First-principles data

formula & space group & system & functional & E$_{vac}$ − E$_{VBM}$ [eV] \\
\hline
(100)-oriented tetragonal BaSrZr$_{2}$O$_{6}$ surface & #121 & slab thickness = 11.8 Å & PBE & 5.8 \\
(11$\bar{2}$0)-oriented trigonal BaSb$_{2}$O$_{6}$ surface & #162 & slab thickness = 5.4 Å & PBE & 6.2 \\